Simulation summary

According to transition-state theory on rev-vdW-DF2//r²SCAN+rVV10, the reaction Hf(NMe2)4 → C8H23HfN4* + H* (by C-H scission; Hf(NMe2)4 = tetrakis(dimethylamido)hafnium) on bare W(110) slab (1.13 nm² cell, gas at 10 Pa) (remark: this method missed its lab check on sticking probabilities) has an Arrhenius activation energy of the surface reaction starting from the adsorbed state at 250 °C of 0.26 eV, a log10 k_fwd (k_fwd in s⁻¹, adsorbed reactant) at 250 °C of 10.7, a log10 of the back-reaction rate constant in s⁻¹ at 250 °C of 2.2 and a log10 of the reactive sticking coefficient at 250 °C of 0.0.

At the transition-state theory on optB88-vdW//r²SCAN+rVV10 level, the reaction N-H* + SiMe3(NMe2) → N-SiMe3* + HNMe2 (SiMe3(NMe2) = (dimethylamino)trimethylsilane) on α-cristobalite SiO2(101) with 4.9 NH2 per nm² (1.63 nm² cell, gas at 10 Pa) (remark: r2SCAN+rVV10 missed its lab check on sticking probabilities; the slab has a lower form; the surface is metastable, as it has a lower form) shows an Arrhenius activation energy of the surface reaction starting from the adsorbed state at 250 °C of 1.28 eV, a log10 k_fwd (k_fwd in s⁻¹, adsorbed reactant) at 250 °C of -1.9, a log10 of the back-reaction rate constant in s⁻¹ at 250 °C of -3.6 and a log10 of the reactive sticking coefficient at 250 °C of -12.2.

At the transition-state theory on optB88-vdW//r²SCAN+rVV10 level, the reaction [C2F3O2]* + Ru(tmm)(CO)3 → [C2F3O2]Ru(tmm)(CO)2* + CO (Ru(tmm)(CO)3 = tricarbonyl(trimethylenemethane)ruthenium) at a full inhibitor layer of CF3COOH (bound by CF3COOH → C2O2F3* + ½ H2; 6.3 per nm²) on bare Ru(0001) slab (1.57 nm² cell, gas at 10 Pa) (remark: not checked against measurements; a higher saddle may lie on the way; a spectator ligand has slipped on or left its metal; with estimated vibrations) shows an Arrhenius activation energy of the surface reaction starting from the adsorbed state at 250 °C of 2.93 eV, a log10 k_fwd (k_fwd in s⁻¹, adsorbed reactant) at 250 °C of -15.7, a log10 of the back-reaction rate constant in s⁻¹ at 250 °C of 7.6 and a log10 of the reactive sticking coefficient at 250 °C of -30.1.

At the transition-state theory on HSE06-D3(BJ)//r²SCAN+rVV10 level, the reaction N-H* + RuCpEt(CO)2 → N-RuEt(CO)2* + CpH (RuCpEt(CO)2 = dicarbonyl(cyclopentadienyl)(ethyl)ruthenium) at a full inhibitor layer of acetylacetone (enol) (bound by Hacac + NH2* → C5H7O2* + NH3; 3.4 per nm²), less one molecule per cell, on amorphous Si₃N₄ with surface densities of 4.3 NH₂ and 4.3 NH per nm² (1.16 nm² cell, gas at 10 Pa) (remark: not checked against measurements; an unconfirmed saddle; its edge-sharing tetrahedra may be unusually reactive; one patch of a glass that a learned potential made; the slab has a lower form; with estimated vibrations) shows an Arrhenius activation energy of the surface reaction starting from the adsorbed state at 250 °C of 2.73 eV, a log10 k_fwd (k_fwd in s⁻¹, adsorbed reactant) at 250 °C of -13.9, a log10 of the back-reaction rate constant in s⁻¹ at 250 °C of 8.4 and a log10 of the reactive sticking coefficient at 250 °C of -25.4.

According to transition-state theory on ωB97M-V//r²SCAN+rVV10, the reaction O-H* + Hf(NEtMe)4 → O-Hf(NEtMe)3* + HNEtMe (Hf(NEtMe)4 = tetrakis(ethylmethylamido)hafnium) at a full inhibitor layer of bis(dimethylamino)dimethylsilane (bound by SiMe2(NMe2)2 + H* → SiC4H12N* + C2H7N; 1.7 per nm²) on amorphous HfO2 with 6.7 OH per nm² (1.19 nm² cell, gas at 10 Pa) (remark: not checked against measurements; a surface atom is drawn up, over an unknown barrier; an unconfirmed saddle; one patch of a glass that a learned potential made; with estimated vibrations) has an Arrhenius activation energy of the surface reaction starting from the adsorbed state at 250 °C of 1.73 eV, a log10 k_fwd (k_fwd in s⁻¹, adsorbed reactant) at 250 °C of -5.7, a log10 of the back-reaction rate constant in s⁻¹ at 250 °C of 2.1 and a log10 of the reactive sticking coefficient at 250 °C of -15.9.

At the transition-state theory on ωB97M-V//r²SCAN+rVV10 level, the reaction Ru(tmm)(CO)3 → Ru(tmm)(CO)2* + CO (Ru(tmm)(CO)3 = tricarbonyl(trimethylenemethane)ruthenium) at a full inhibitor layer of bis(dimethylamino)dimethylsilane (bound by SiMe2(NMe2)2 + H* → SiC4H12N* + C2H7N; 1.8 per nm²), less one molecule per cell, on amorphous Al₂O₃ surface bearing 7.2 OH groups per nm² (1.11 nm² cell, gas at 10 Pa) (remark: not checked against measurements; an unconfirmed saddle; one patch of a glass that a learned potential made; the slab has a lower form; with estimated vibrations) shows an Arrhenius activation energy of the surface reaction starting from the adsorbed state at 250 °C of 1.67 eV, a log10 k_fwd (k_fwd in s⁻¹, adsorbed reactant) at 250 °C of -2.7, a log10 of the back-reaction rate constant in s⁻¹ at 250 °C of 3.5 and a log10 of the reactive sticking coefficient at 250 °C of -12.9.

At the transition-state theory on r²SCAN+rVV10 level, the reaction O-H* + RuCp2 → O-Ru(C5H5)* + CpH (RuCp2 = bis(cyclopentadienyl)ruthenium) on TiN(111) covered by a complete O layer continuing the N sublattice, with H on one third of the O atoms (0.93 nm² cell, gas at 10 Pa) (remark: this method missed its lab check on sticking probabilities; the path was followed in a higher electronic state) shows an Arrhenius activation energy of the surface reaction starting from the adsorbed state at 250 °C of 2.36 eV, a log10 of the pre-exponential factor for the reaction from the adsorbed state in s⁻¹ at 250 °C of 13.0, a log10 k_fwd (k_fwd in s⁻¹, adsorbed reactant) at 250 °C of -9.7, a log10 of the back-reaction rate constant in s⁻¹ at 250 °C of 9.2 and a log10 of the reactive sticking coefficient at 250 °C of -18.2.

At the transition-state theory on r²SCAN+rVV10 level, the reaction Ru(EtCp)2 → C14H17Ru* + H* (by C-H scission; Ru(EtCp)2 = bis(ethylcyclopentadienyl)ruthenium) at a full inhibitor layer of 3-hexyne (bound by hexyne → C6H9* + ½ H2; 3.3 per nm²), less one molecule per cell, on bare Mo(110) slab (1.54 nm² cell, gas at 10 Pa) (remark: not checked against measurements; with estimated vibrations) shows an Arrhenius activation energy of the surface reaction starting from the adsorbed state at 250 °C of 0.38 eV, a log10 of the pre-exponential factor for the reaction from the adsorbed state in s⁻¹ at 250 °C of 12.9, a log10 k_fwd (k_fwd in s⁻¹, adsorbed reactant) at 250 °C of 9.3, a log10 of the back-reaction rate constant in s⁻¹ at 250 °C of 2.1 and a log10 of the reactive sticking coefficient at 250 °C of -3.1.

At the transition-state theory on ωB97M-V//r²SCAN+rVV10 level, the reaction N-H* + MoO2Br2 → N-MoO2Br* + HBr on AlN(0001) fully covered by NH₂ and NH₃ in a 3:1 ratio, one per top Al site (1.00 nm² cell, gas at 10 Pa) (remark: r2SCAN+rVV10 missed its lab check on sticking probabilities; includes a surface proton's move; the polar slab has an unscreened field) shows an Arrhenius activation energy of the surface reaction starting from the adsorbed state at 250 °C of 0.47 eV and a log10 k_fwd (k_fwd in s⁻¹, adsorbed reactant) at 250 °C of 9.2.

At the transition-state theory on optB88-vdW//r²SCAN+rVV10 level, the reaction Ru(dmbd)(CO)3 → Ru(dmbd)(CO)2* + CO* (Ru(dmbd)(CO)3 = tricarbonyl(2,3-dimethylbutadiene)ruthenium) at a full inhibitor layer of pyridine (bound by pyridine → C5H4N* + ½ H2; 4.7 per nm²), less one molecule per cell, on bare Cu(111) slab (1.48 nm² cell, gas at 10 Pa) (remark: not checked against measurements; an unconfirmed saddle; with estimated vibrations) shows an Arrhenius activation energy of the surface reaction starting from the adsorbed state at 250 °C of 2.08 eV, a log10 k_fwd (k_fwd in s⁻¹, adsorbed reactant) at 250 °C of -9.0, a log10 of the back-reaction rate constant in s⁻¹ at 250 °C of 0.5 and a log10 of the site-normalized forward reaction rate in s⁻¹ at 250 °C, treating the reaction as irreversible of -14.0.

At the transition-state theory on optB88-vdW//r²SCAN+rVV10 level, the reaction O-H* + MoO2Cl2 → O-MoO2Cl* + HCl at a full inhibitor layer of 3-hexyne (bound by hexyne + H* → C6H11*; 2.7 per nm²), less one molecule per cell, on amorphous MoO3 with 4.1 OH per nm² (a model of molybdenum's native oxide) (1.46 nm² cell, gas at 10 Pa) (remark: not checked against measurements; from a constrained structure, not a true saddle; one patch of a glass that a learned potential made; the products lie above the transition state; with estimated vibrations) shows an Arrhenius activation energy of the surface reaction starting from the adsorbed state at 400 °C of 0.72 eV, a log10 k_fwd (k_fwd in s⁻¹, adsorbed reactant) at 400 °C of 7.9 and a log10 of the reactive sticking coefficient at 400 °C of -4.8.